Simulation summary

ZrSi2 in Cmcm, no. 63, off-stoichiometric, +0.2 at.% Si / r2SCAN + dilute-defect thermodynamics (remark: this method missed its lab check on diffusion in compounds; a lower path may exist) / Ea,eff for V_Zr-mediated diffusion along [001] at 300 °C (formation + migration): 5.14 eV / effective diffusion activation energy parallel to c at 300 °C, divacancy mechanism, including formation and migration terms: 4.15 eV / apparent activation energy for diffusion parallel to c by the Zr interstitial mechanism at 300 °C, formation and migration energies combined: 7.92 eV
ZrAl in Cmcm, no. 63, off-stoichiometric, +0.2 at.% Zr / PBEsol + dilute-defect thermodynamics (remark: the same calculation in r2SCAN missed its lab check on diffusion in compounds) / apparent activation energy of b-axis diffusion at 300 °C, Zr vacancy mechanism, formation plus migration: 5.39 eV / Q_eff for Al interstitial-mediated diffusion, ∥ b, 300 °C (E_f + Em): 4.62 eV / Q_eff for Zr interstitial-mediated diffusion, ∥ b, 300 °C (E_f + Em): 3.84 eV